intermetallic UCo3 [R-3m, rhombohedral], +1.5% biaxial strain in the (0001) plane by PBEsol+SOC → density of states within about 0.4 eV of the Fermi energy 1.754 states/eV per atom
magnesium palladium oxide MgPd4O8 [R-3m, rhombohedral], +3.6% shear strain between [11-20] and [1-100] by DFT-r2SCAN (remark: doubtful: the cells may differ in a second way, such as a distortion that only some of them made, so their differences needn't come from the stated change) → density of states within about 0.4 eV of the Fermi energy 0.438 states/eV per atom